First-principles data

Crystal; Space group; Case; Method; Remark; Result
Na2AgPbCl6; #146; neutral Cl vacancy defect (site 1 of 2), cell size N_atoms = 30; BEEF-vdW; -; DOS within ~0.4 eV of E_F 0.254 states/eV per atom
TiGaF6; #148; substitutional Sn on the Ti site, substituted fraction x = 1/4; LDA; -; "DOS within ~0.4 eV of E_F 0.412 states/eV per atom; spin polarization P close to the Fermi level 82.82 %; M_tot per cell 2 μ_B; maximum spin magnetic moment on a single atom 0.596 μ_B"
Mg4Ir2GeSi; #187; substitutional Al on the Ge site, substituted fraction x = 1/4; LDA+SOC; -; DOS within ~0.4 eV of E_F 0.320 states/eV per atom
Sc5SbSe4; #12; substitutional Cl on the Se site (site 1 of 2), substituted fraction x = 1/12; OFR2; -; DOS within ~0.4 eV of E_F 0.604 states/eV per atom
Zr2Nb3Fe; #166; substitutional Ta on the Nb site, substituted fraction x = 1/12; optB86b-vdW; -; DOS within ~0.4 eV of E_F 0.936 states/eV per atom
Sc3Mn2PdGe3; #38; neutral Ge-on-Pd antisite, cell size N_atoms = 36; PBEsol; not the ground state; "DOS within ~0.4 eV of E_F 0.702 states/eV per atom; spin polarization P close to the Fermi level -23.91 %; M_tot per cell 15.98 μ_B; maximum spin magnetic moment on a single atom 2.242 μ_B"
Ti5In2; #12; substitutional Tl on the In site, substituted fraction x = 1/8; LDA; -; DOS within ~0.4 eV of E_F 1.194 states/eV per atom
SrAg2Si2; I4/mmm; -; PBEsol; -; DOS within ~0.4 eV of E_F 0.305 states/eV per atom
Co3Ni3Si4; #25; substitutional Au on the Ni site (next to 2 Co, 3 Ni and 6 Si), substituted fraction x = 1/12; PBEsol; -; "DOS within ~0.4 eV of E_F 0.774 states/eV per atom; spin polarization P close to the Fermi level -4.75 %; M_tot per cell 1.3 μ_B; maximum spin magnetic moment on a single atom 0.373 μ_B"
Sr2Ag3ZnAl4; #21; substitutional Cd on the Ag site (4-fold site), substituted fraction x = 1/9; r²SCAN+SOC; -; DOS within ~0.4 eV of E_F 0.427 states/eV per atom
Ag2PO4; Fddd; -; PBEsol; -; DOS within ~0.4 eV of E_F 0.343 states/eV per atom
Y3PdAuAgIn3; #143; neutral Y-on-In antisite, cell size N_atoms = 27; PBEsol; -; DOS within ~0.4 eV of E_F 0.509 states/eV per atom
InAl5; #123; substitutional Zn on the Al site (site 1 of 3), substituted fraction x = 1/20; r²SCAN+SOC; doubtful: the k-mesh, or the interpolation on it, may be too coarse; DOS within ~0.4 eV of E_F 0.364 states/eV per atom
Ti2Co3Ir2Pt; C2/m; -; optB88-vdW; -; "DOS within ~0.4 eV of E_F 1.083 states/eV per atom; ΔE_mix vs. R-3m Ti2Co3Ir3 and R-3m Ti2Co3Pt3 -1.045 meV per atom"
ScNi4Au; F-43m; Zn substituting for Ni, 3.12% Zn; PBEsol; -; DOS within ~0.4 eV of E_F 1.080 states/eV per atom
Au7Al5; #12; -; MS-B86bl; -; DOS within ~0.4 eV of E_F 0.272 states/eV per atom
Ca2Pd3AuGa4; #21; -; HSE06; -; DOS within ~0.4 eV of E_F 0.418 states/eV per atom
Ti4Co7Ge6; Im-3m; Al substituting for Co (6-fold site), 1 in 14; LDA; -; DOS within ~0.4 eV of E_F 0.850 states/eV per atom
W2RuCuAl4; Pmm2; -; PBEsol; -; DOS within ~0.4 eV of E_F 0.533 states/eV per atom
WRu2; I41/amd; -; PBEsol; -; "DOS within ~0.4 eV of E_F 0.808 states/eV per atom; Voigt–Reuss–Hill shear modulus 143.7 GPa; E_Hill 377.1 GPa; elastic constant C11 476.4 GPa; elastic constant C12 274.3 GPa; elastic constant C13 260.5 GPa"
La2Zn4InGa; #25; -; r2SCAN; -; "DOS within ~0.4 eV of E_F 0.401 states/eV per atom; ΔE_mix vs. Pmma LaZn2In and Pmma LaZn2Ga 11.40 meV per atom"
GeSi8C3; #25; -; TM; -; DOS within ~0.4 eV of E_F 0.113 states/eV per atom
Ru2B3; #194; substitutional Y on the Ru site, 25% Y-doped; r2SCAN; doubtful: the k-mesh, or the interpolation on it, may be too coarse; DOS within ~0.4 eV of E_F 0.238 states/eV per atom
Ti3FeAl3Si2; P31m; -; LAK; -; DOS within ~0.4 eV of E_F 0.660 states/eV per atom